First-principles data

cubic diamond (C), B–H complex (B$_{\mathrm{C}}$–H$_{\mathrm{i}}$), charge 0, atom: B with 1 H at 1.19 Å and 4 C at 1.53 to 1.87 Å, part of the defect by r2SCAN ΔSCF (remark: such values missed their lab check, which had only other elements) → ΔE$_B$(B 1s) relative to B_C (q = -1) 2.75 eV, initial-state component of the B 1s XPS chemical shift, referenced to boron substituting for carbon in the -1 charge state 2.78 eV, final-state contribution to the B 1s core-level shift relative to B on the C site in charge state -1 -0.03 eV
initially bare Cu(110), after adsorbing 2.8 S per nm², 0.72 nm² cell by r2SCAN+rVV10 (remark: from a provisional projection) → S-Cu ICOHP (avg.), added S attached to 5 Cu -1.53 eV, mean S-Cu bond order (ICOBI) for added S bonded to 5 Cu 0.22
H-free amorphous silicon oxycarbide (9% C) with one extra In atom, averaged over the lowest-energy site in each cell by HSE06 on r2SCAN geometries (remark: not checked against measurements; the glass is a bond-switching model; a charge between them is left out, as it didn't stay on the guest) → (3+/+) charge transition level above the VBM 0.27 eV
monoclinic ZrO$_2$ with 3.0 S-for-O substitutions per nm² on its originally clean ($\bar{1}$11) facet, surface area of 1.33 nm² per cell by r2SCAN+rVV10 → number of cleaved back bonds in the supercell 0.0
C solute at the 52.2° asymmetric (3 $\bar{4}$ 0)/(2 $\bar{1}$1 10) boundary, Σ75, in FCC Rh, most stable arrangement found, 1.85 solute atoms per nm² by RPBE (remark: not checked against measurements) → Ē_seg per solute atom from the most stable bulk Rh site, negative if bound -0.62 eV
an isolated pair of neutral Mn and Ta atoms, lowest electronic state found, spin-unrestricted by scalar-relativistic r2SCAN → expectation value of the total spin-squared operator S² at r = 1.3 Å 0.20, expectation value of the total spin-squared operator S² at r = 1.4 Å 0.13, expectation value of the total spin-squared operator S² at r = 1.5 Å 0.01, expectation value of the total spin-squared operator S² at r = 1.6 Å 0.00, expectation value of the total spin-squared operator S² at r = 1.8 Å 1.51, expectation value of the total spin-squared operator S² at r = 2 Å 2.85
CH$_2$CO* on the Ni-terminated δ-Ni$_2$Si(100) surface (axes b < a < c) by r2SCAN+rVV10//rev-vdW-DF2 (remark: the same calculation in rev-vdW-DF2 missed its lab check on binding energies) → free energy of adsorption with harmonic vibrational contributions at 200 °C and 10 Pa -0.34 eV, free energy of adsorption with harmonic vibrational contributions at 300 °C and 10 Pa -0.08 eV, free energy of adsorption with harmonic vibrational contributions at 400 °C and 10 Pa 0.18 eV
clean Ru(0001) surface, trimethylaluminium adsorbed on a full inhibitor layer of aniline (bound by aniline → C6H6N* + ½ H2; 1.9 per nm²), A = 1.57 nm² per cell by transition-state theory on optB88-vdW//r2SCAN+rVV10 (remark: not checked against measurements; with estimated vibrations) → Arrhenius activation energy of molecular desorption at 250 °C 1.49 eV, 150 °C rate constant for desorption as the intact molecule, as log10(k/s⁻¹) 0.7, 250 °C rate constant for desorption as the intact molecule, as log10(k/s⁻¹) 4.1, 350 °C rate constant for desorption as the intact molecule, as log10(k/s⁻¹) 6.4
Si(100)-(2×1), with one Cl on each dimer atom, one impact of a neutral 15 eV Ar atom, incident along the normal, aimed at a point 0.1 Å from the highest Si atom, on a line that passes 0.75 Å from Cl 1.9 Å above the top and 0.10 Å from Si at the top, slab at 0 K, at the moment of the greatest force on the projectile by r²SCAN (remark: not checked against measurements; one trajectory, not a mean) → PE vs. resting slab + distant projectile 6.93 eV
hydroxylated bixbyite In2O3(111), with 3.4 bridging OH per nm², reaction O-H* + SnMe4 → O-SnMe3* + CH4 (first ligand exchange), 1.78 nm² cell by r2SCAN+rVV10 → ZPE shift of the forward reaction barrier, from the adsorbed state 0.01 eV, change in the transition-state energy on including ZPE, versus separated reactants 0.02 eV, zero-point energy correction to the adsorption energy before reaction 0.01 eV, change in zero-point energy from the separated reactants to the separated products -0.01 eV
P21/m AuAl(010) with one adsorbed C atom per cell, 160 Å² surface cell, cell with β = 92° by LAK + Boltzmann transport (remark: the same calculation in r2SCAN missed its lab check on pure metals; includes a change of the whole surface's reconstruction; a wider cell would probably scatter more) → 1 - p (0 for a specular surface) 0.499, one surface's contribution to (ρ − ρ$_0$)d in a thick film, averaged over all current directions 10.19 μΩ cm nm, Δρ·d per surface, thick-film limit, I ∥ [100] 12.77 μΩ cm nm, added resistivity times thickness per surface of a thick film (current perpendicular to [100]) 7.56 μΩ cm nm, diffuse surface scattering cross section per defect 42.5 Å², resistivity-thickness product increment from surface defects, per unit areal density (1 nm⁻²), referenced to the clean surface 8.67 μΩ cm nm
bare tungsten(110) versus amorphous SiO$_2$, OH coverage 4.1 nm⁻², initial uptake of (cyclopentadienyl)trimethoxohafnium with no inhibitor, precursor supplied at 10 Pa by transition-state theory on r2SCAN+rVV10 (no better than guessing on published processes) (remark: this method missed its lab check on sticking probabilities; first steps on ideal surfaces, not a film's selectivity; one patch of a glass that a learned potential made; the slab has a lower form; this approach missed its lab check on selectivity; uptake on W(110) may be too high) → log10 of the W(110)/SiO$_2$ uptake rate ratio at 150 °C 0.0, log10 of the W(110)/SiO$_2$ uptake rate ratio at 250 °C 0.0, log10 of the W(110)/SiO$_2$ uptake rate ratio at 350 °C 0.6
Si-Sn bond oxidation in an aqueous medium with HO$_2$⁻ as the oxidant (SiGeSn represented by a SiF$_3$-SnH$_3$ cluster), extra explicit H2O: 3, etchant: 1 mol/L, path: alternative to lowest found, mechanism: multistep oxidation by LC-ωPBE-D3(BJ)/SMD//B3LYP-D4 (remark: this method missed its lab check; rough, as a constrained structure stands in for a saddle) → effective activation Gibbs energy at 25 °C (maximum rise above the lowest preceding minimum, reactants included) 74.9 kJ mol⁻¹
scission of surface-bound CH$_3$OH into surface-bound CH$_3$ and OH on W(110) by RPBE//rev-vdW-DF2 (remark: not checked against measurements) → ΔE$_{rxn}$ (species adsorbed separately) -1.46 eV
Al(CH$_3$)$_2$Cl$_2$* fragmentation step giving Al(CH$_3$)Cl$_2$* + CH$_3$* on a θ-CuAl$_2$(001) slab terminated by Al by rev-vdW-DF2 (remark: this method puts whole depositions too far uphill) → ΔE$_{rxn}$ (species adsorbed separately) -0.17 eV
a-InGaZnO (In:Ga:Zn = 1:2:1), O atom (bonded to 3 In at 2.07 to 2.12 Å), pristine structure from quench run 1 by r2SCAN with semicore states (remark: such values missed their lab check; a learned potential made the glass) → C_Q (e²qQ/h) of ¹⁷O 4.99 MHz